compound & symmetry & theory & density [g/cm³] & energy above competing phases [meV/atom] & cohesive energy [eV/atom] & states at Fermi level [per eV per atom] \\
\hline
NaAuTe & P63/mmc & r2SCAN & 7.22 & 13 & 2.87 & 0.03 \\